Simulation summary

Crystal  Case  Functional  Remark  Core-level O 1s binding-energy shift (relative to its element's mean in the defect-free film) [eV]
amorphous multicomponent oxide with In, Ga and Zn cations in a mole ratio of 4:2:3  O atom (neighbours Zn at 1.89 Å (which has 3 O), Zn at 1.99 Å (4 O), Zn at 2.09 Å (4 O), In at 2.17 Å (5 O); 2.84 Å from the defect) at an O vacancy holding one H (charge +1; as H on metal; the missing O was bonded to 1 In, 1 Ga and 1 Zn; nearest metals Ga at 1.8 Å, In at 2.1 Å, Zn at 2.4 Å, In at 3.2 Å and Zn at 3.3 Å)  r2SCAN ΔSCF  not checked against measurements; a learned potential made the glass; without the cell's charged background, about 0.2 eV higher per unit of positive charge  0.13